{"formula": "ordered Pb2Hf0.125Ti0.875O4", "sg": "Cm, #8", "xc": "r²SCANh", "calculated band gap [eV]": 3.55}
{"formula": "Rb(O2)3", "sg": "C2/c", "xc": "hybrid DFT (HSE06)", "calculated band gap [eV]": 0.49}
{"formula": "Hf3SbN", "sg": "Cmcm, #63", "xc": "hybrid DFT (HSE06)", "calculated band gap [eV]": 0.00}
{"formula": "Ga11WSe30", "sg": "P1, #1", "xc": "hybrid DFT (HSE06)", "calculated band gap [eV]": 1.16}